Simulation summary

Compound, Space group, Functional, Result
Sn3Ge3SeS3Te2, Cm, PET-OMAD-S (machine-learned potential), atomic volume 24.5 Å^3/atom
magnesium zinc selenide (Mg5ZnSe), P4/mmm, r2SCAN+rVV10, N(E) within ~0.2 eV of E_F 0.355 states/eV per atom